First-principles data

PBEsol run on Fe2Si8As3P5 (P1), ordered P1 structure with 58% unlike-atom pairs finished: calculated smallest direct gap = 1.073 eV
PET-OMAD-S+D3(BJ) (machine-learned potential) run on Mg2Zn3Se3Te2 (Cm) finished: energy of formation = -0.67 eV per atom
HSE06 run on PtNi2CuCo4 (P4mm) (remark: doubtful: the cell isn't fully relaxed) finished: energy of formation = -0.14 eV per atom
PBEsol+SOC run on Sc2FeAl4Ge2 (scandium iron aluminum germanide) (I4/mmm) finished: calculated band gap = 0.00 eV
HSEsol+SOC run on Al2SiSe (R-3m) finished: volume = 18.0 Å³ per atom
r2SCAN run on Ca-Pt-Ag compound Ca4PtAg (C2/c), (001)-plane biaxial strain: +2.4% finished: longest distance from Pt to its first shell of neighbours = 3.361 Å, strain normal to the (001) plane = -1.489 %
rVV10 run on C10H10F6ClN2P (C2/m), +3% shear deformation between [100] and [010] (remark: doubtful) finished: hole mass (harmonic mean over directions) = 6.327 m_e
r2SCAN run on Pt2Ni9Ge (platinum nickel germanide) (P4/mmm) finished: density of states within about 0.4 eV of the Fermi level = 0.984 states/eV per atom, spin polarisation near the Fermi level = -59.19 %, largest spin moment on one atom = 0.887 μB